First-principles data

[HSE] FrCdI3 (C2/m, no. 12), (110) facet, film 17.4 angstroms in thickness: calculated band gap E_g = 3.92 eV
[PBEsol+SOC] alpha-Ga2O3, Pt on the Ga site (Pt_Ga), site fraction 1/16: net μ_spin per cell = 0.909 Bohr magnetons, maximum local spin moment = 0.515 Bohr magnetons, maximum absolute m_orb over all atomic sites = 0.143 Bohr magnetons
[HSE] V4AlSe8 (F-43m, no. 216), Sn on the vanadium site (Sn_V), site fraction 1/8 (remark: doubtful: it includes the strain energy of another functional's geometry): substitution energy E_sub = -0.02 eV
[r²SCAN] RbMgBi (P4/nmm), (100) surface, 7.4 Å film: surface energy γ = 0.41 J/m²